Within HSE06, BaSrInVO6 (space group F-43m) is found to have a calculated minimum direct energy gap of 3.208 eV.
Within evGW0@r²SCAN, Ga2Al2P3Sb (space group R3m) is found to have a calculated minimum direct energy gap of 1.257 eV.
Pb3Hg2S4Se (space group I-4m2) was studied in v2-sregTM, where its calculated minimum direct energy gap equals 0.904 eV.
Within r²SCAN+D3(BJ), C28H22O2S4 (space group P21/c) (at 1.5 gigapascals) is found to have a calculated minimum direct energy gap of 1.355 eV.
Within HSE06, In5GaSb5As (space group P3m1) (+1.5% biaxial strain parallel to (0001)) is found to have a calculated minimum direct energy gap of 0.161 eV.
Within TPSSh, Ba5Bi2O2 (space group P4/mmm) is found to have a calculated minimum direct energy gap of 0.675 eV.
LiH4PCO3 (space group P21/c) was studied in HLE16, where its calculated minimum direct energy gap equals 8.028 eV.
HgZn4S2Te3 (space group Cm) (-1.5% biaxial strain parallel to (001)) was studied in r²SCAN, where its calculated minimum direct energy gap equals 0.996 eV.